Computed values

Within transition-state theory on PBEsol with r2SCAN+rVV10's prefactor, a lone copper adatom at a B step on Cu(111) whose edge has silver in every second site (remark: the same calculation in r2SCAN+rVV10 missed its lab check on barriers; the adatom is metastable, as it's lower once it enters or rearranges the surface; the added element's arrangement is assumed; the prefactor is assumed, and may be tenfold off; only a scale, as the barrier is under 3 kT) is found to have a k_ex,down per path (T = 250 °C) of 2.1e+11 s⁻¹ and a k_ex,down per path (T = 400 °C) of 3.5e+11 s⁻¹.
Within optB88-vdW//rev-vdW-DF2, the reaction Si2H6* → SiH3SiH2* + H* on Si-terminated CoSi2(111) precovered with 5.4 SiCl per nm² (1.12 nm² cell) (remark: the same calculation in rev-vdW-DF2 missed its lab check on clean surfaces' barriers) is found to have a forward barrier E_a,fwd, referenced to the adsorbed reactant of 0.79 eV, a reverse activation energy relative to the separately adsorbed products of 1.21 eV and a TS energy vs. gas-phase reactant of 0.16 eV.
Within RPBE//rev-vdW-DF2, SiCl3F(ads) → SiCl3(ads) + F(ads) on Si-terminated tetragonal WSi2(112) (remark: a lower path, on which other bonds change too, may exist; only an estimate, as no saddle converged) is found to have a TS energy vs. gas-phase reactant of 1.36 eV.
Within ωB97M-V//ωB97X-D3(BJ), gaseous IrOF (name: fluorooxoiridium) is found to have an energy change of the cation on relaxation from the neutral geometry of -0.06 eV and an E(anion//anion) − E(anion//neutral) of -0.27 eV.
SiMe3Cl adsorbed on α-cristobalite SiO2(101) with 2.4 OSiMe3 and 2.4 OH per nm² (coverage 0.61 per nm², intact) was studied in r2SCAN+rVV10 (remark: one of several forms of this termination), where its E_def(surface) equals 0.08 eV, its molecular deformation energy on adsorption equals 0.01 eV, its adsorbate-surface interaction energy relative to the deformed fragments equals -0.49 eV and its non-local dispersion part of the adsorption energy equals -0.39 eV.
Within HSE06 on r2SCAN+rVV10 geometries, a T-phase (P42/nmc) HfO2 (110) film with 6 layers of metal ions and vacuum on both sides (indexed using lattice parameters 3.6, 3.6 and 5.2 Å, applied biaxial strain of -1.5%, nothing adsorbed) (remark: not checked against measurements; it may have no barrier to the lower form; only metastable; the k-mesh can miss a band edge) is found to have an IP (average of both sides) of 8.46 eV, a mean of the top- and bottom-surface EAs of 3.24 eV and a calculated VBM–CBM gap (counting any surface states) of 5.22 eV.
Within ωB97M-V//ωB97X-D3(BJ), the gas-phase dissociation CH2(SiCl3)2⁻ → SiCl3CHSiCl3 + H⁻ (parent molecule: bis(trichlorosilyl)methane) (remark: not checked against measurements) is found to have a dissociation energy D_0 of 4.16 eV.
Within r2SCAN ΔSCF, an O atom (neighbours Ga at 1.84 Å (which has 4 O), In at 2.13 Å (5 O), In at 2.28 Å (5 O), In at 2.29 Å (6 O); 2.7 Å from the defect) at an O vacancy holding one H (charge +1; as H on metal; the missing O was bonded to 2 In and 1 Ga; nearest metals In at 2.0 Å, In at 2.1 Å, Ga at 2.8 Å, In at 3.1 Å and Ga at 3.2 Å) in amorphous In-Ga-O with In:Ga = 2:1 (remark: not checked against measurements; a learned potential made the glass; includes a lasting rearrangement of the glass; without the cell's charged background, about 0.2 eV higher per unit of positive charge) is found to have an E_B(O 1s) − ⟨E_B(O 1s, defect-free film)⟩ of 0.48 eV.
the Ni + Ta system (two neutral atoms in free space) (positive sign corresponds to δ+ on Ta, lowest electronic state obtained) was studied in scalar-relativistic r2SCAN, where its electric dipole moment at an internuclear distance of 1.4 Å equals 1.28 D, its electric dipole moment at an internuclear distance of 1.5 Å equals 1.33 D, its electric dipole moment at an internuclear distance of 1.6 Å equals 1.36 D, its electric dipole moment at an internuclear distance of 1.8 Å equals 1.39 D and its electric dipole moment at an internuclear distance of 2 Å equals 1.36 D.
Within r2SCAN-D4//PBE0-D3(BJ), the gas-phase reaction Al(NEtMe)3 + NH3 → Al(NH2)(NEtMe)2 + HNEtMe (remark: not checked against measurements; the saddle lies below the separated products; the reactants first form a complex; the barrier from the reactants' complex may be much higher) is found to have an enthalpy of activation at 298 K (one step, relative to separated reactants) of -46.5 kJ mol⁻¹.
a single Cl-for-O substitution in an amorphous oxide with cation composition In:Ga:Zn = 10:1:1 (E_F = E_CBM, chemical potentials from ½Cl2 and ½O2, O site with bonds of 1.97 Å to Zn, 2.13 and 2.21 Å to In and 2.15 Å to Ga before substitution) was studied in HSE06 (remark: a learned potential made the glass; not checked against measurements; one site in one model), where its defect formation energy E^f[X^q] for q = +1 equals 1.01 eV.
Within rev-vdW-DF2, the band of the Ge-O stretch of O bonded to Ge and Hf (mixed with the Hf-O stretch of O bonded to Ge and Hf; motion of the slab's own bonds; the lower in wavenumber of 2 such; one mode per cell) at the reacting site after the step O-H* + Hf(NMe2)4 → O-Hf(NMe2)3* + HNMe2 on Ge(100)-(2×1) surface made up of H–Ge–Ge–OH dimers with all OH groups on one side of the row (1.3 nm² surface cell) (remark: not checked against measurements; the product may have lower forms) is found to have an IR intensity per cell with the field normal to the surface of 8.7 km/mol.
Sn-substituted InGaZnO4 (R3m, 11.1% of the In sublattice, 1.4×10²¹ cm⁻³) (periodically doped crystal, Ga and Zn segregated by layer, neutral dopants, cell held at the pristine r2SCAN size and shape, no spin-orbit interaction) was studied in LAK on r2SCAN geometries (remark: the same calculation in HSE06 missed its lab check), where its Fermi energy measured from the top of the valence band equals 3.154 eV, its blue shift of the absorption edge equals 1.187 eV, its optical effective mass of electrons m*_opt equals 0.470 m_e and its bare free-carrier plasmon energy equals 2.00 eV.
Within r²SCAN, rocksalt-structured GaN with 25% of its cation sites taken by Mg and 25% by Zr (zero stress, one Ga24Mg12Zr12N48 special quasirandom structure (SQS)) (remark: not checked against measurements) is found to have a lattice parameter a of 4.376 angstrom.
A N antisite on the O site complexed with an O antisite on the N site in Si2N2O in Cmc21 (charge state -2, C1 symmetry) was studied in PBEsol at r2SCAN's lattice (remark: the structure may be metastable in r2SCAN), where its mean separation of the defect's oxygen atom from 2 neighbouring silicon atoms equals 1.817 angstrom.
O on N's site next to a vacancy of Ga in wurtzite GaN in P63mc (charge 0, spin 1, about Cs symmetry, nucleus: Ga with 4 N at 1.88 to 1.99 Å, 4.68 Å from the atom with the most spin) was studied in PBEsol on HSE06 geometries (remark: the ground state is unsure; the isotropic part lacks core polarization), where its ⁶⁹Ga isotropic hyperfine coupling equals -17.3 MHz and its Ga-69 dipolar hyperfine constant A_dip (A∥ = A_iso + 2A_dip) equals 1.25 MHz.
Within r2SCAN+rVV10, the ligand transfer F* + GeCl4 → Cl* + GeFCl3, which hands Cl to a top Ga atom (originally bonded to 3 F and 2 O) on fluorinated β-Ga2O3(010), θ(F) = 11.6 nm⁻² (1.37 nm² supercell) (remark: the surface is metastable, as it has a lower form) is found to have a Bader charge on the reacting Ga atom in the transition state of 2.05 e, a Bader charge on the reacting F atom in the transition state of -0.74 e, a Bader charge on the reacting Ge atom in the transition state of 2.06 e and a Bader charge on the reacting Cl atom in the transition state of -0.52 e.
gaseous Ta(NEt)H3⁻ (doublet, anion of: (ethylimido)trihydridotantalum) was studied in ωB97X-D3(BJ), where its energy of zero-point vibrations equals 2.336 eV.
Within HISS, an O vacancy with added 2 H near the interface of HfO2 on Si(001) (0.3 Å into the amorphous HfO2 from interface 1, the upper (001) face of Si against HfO2) (remark: one site in one model; the defect moves or rebonds away from this site; a nearby site is lower; not checked against measurements) is found to have an energy required to remove 2 H as free atoms, with the charge staying at 0 of 4.86 eV and a binding energy (positive if bound) relative to 2 free H atoms (Fermi level at the CBM of Si) of 4.86 eV.
The etch step *ReCl2 + *Cl → ReCl3(g) (the Re is an adatom, and takes Cl from the terrace) on Re(0001) with 1.0 Cl per nm² on its terrace (1.05 nm² cell) was studied in transition-state theory on RPBE//r2SCAN+rVV10 (remark: not checked against measurements; a higher saddle may lie on the way; the products lie above the transition state), where its log10 of the rate constant for crossing the barrier (in s⁻¹) at 25 °C equals -1.3, its log10 of the rate constant for crossing the barrier (in s⁻¹) at 250 °C equals 4.9 and its log10 of the rate constant for crossing the barrier (in s⁻¹) at 600 °C equals 8.1.
Within PBEsol, a vacant Si site in alpha-MoSi2 in I4/mmm (remark: not checked against measurements) is found to have a relaxation volume of -3.3 Å3, a strain derivative of the formation energy under tensile biaxial strain in the (001) plane of 253 meV/% and a formation energy change per unit tensile strain under [100] uniaxial stress of 94 meV/%.
Within HSE06-D3(BJ) on r2SCAN+rVV10 geometries, one CO molecule on free-standing monolayer h-BN with a triangular nine-atom hole (six B and three N) whose 9 rim atoms each carry one H (remark: r2SCAN+rVV10 missed its lab check on the few such cases measured; partly strain, at r2SCAN+rVV10's lattice constant) is found to have a transition-state energy E_TS for crossing the membrane, relative to the free gas of 0.039 eV, a barrier to pass through the sheet from its deepest physisorption well of 0.233 eV and a height of the highest peak of the crossing energy profile above the well within the opening of 0.233 eV.
an m-ZrO2 (100) slab in vacuum (P21/c, 6 cation layers) (clean film held at +3% biaxial lattice strain) was studied in one-shot HSE06 on r2SCAN+rVV10 orbitals and geometries (remark: not checked against measurements; the k-mesh can miss a band edge), where its electron affinity from the bulk CBM, averaged over both surfaces equals 3.37 eV.
Within r2SCAN-D4//ωB97X-D3(BJ), the gas-phase dissociative ionization e⁻ + ZnCl(OEt) → ZnCl + OEt⁺ (rearranged) + 2 e⁻ (remark: not checked against measurements) is found to have a 0 K thermochemical threshold energy of 9.75 eV.